Calculations on the reaction O-Sn(tBu)(NMe2)2* + H2O → O-Sn(tBu)(NMe2)(OH)* + HNMe2 (co-reactant's ligand exchange; following O-H* + Sn(tBu)(NMe2)3 → O-Sn(tBu)(NMe2)2* + HNMe2; the grafted Sn is bonded to one O of the surface) on α-cristobalite SiO2(101) slab with 4.9 single Si–OH groups per square nanometer of surface (cell area 1.63 nm²) with r2SCAN+rVV10 yield a ZPE contribution to E_a (from the adsorbed state) of -0.02 eV, a ZPE(TS) − ZPE(separated reactants) of 0.07 eV, a zero-point correction to the adsorption energy of the unreacted molecule of 0.09 eV and a zero-point energy correction to the reaction energy (separated reactants to separated products) of 0.08 eV.

Calculations on the reaction SiH2Cl2(g) + H* → SiH2Cl* + HCl(g) (exchange with a surface group; the molecule's Cl atom bonds to the surface group's H atom, and the rest of the molecule stays on the surface) at a surface N atom on GaN(000-1) surface with hydrogen adatoms (three-quarters of the surface atoms H-terminated, A = 1.05 nm² per cell) with r2SCAN+rVV10 (remark: the saddle covers only part of the step) yield a ZPE(TS) − ZPE(adsorbed state) of -0.02 eV and a ZPE correction to the apparent activation barrier, measured from the separated reactants of 0.03 eV.